{"formula": "CHCHC on the (111) surface of rhodium precovered with 4.0 CH3C species per nm²", "case": "in-plane cell area 1.01 nm²", "xc": "rev-vdW-DF2", "d_min(C–Rh), adsorbate C to surface Rh [angstrom]": 1.94, "C–C bond distance in the adsorbate [angstrom]": 1.43, "length of the C–H bond in the adsorbed state [angstrom]": 1.10}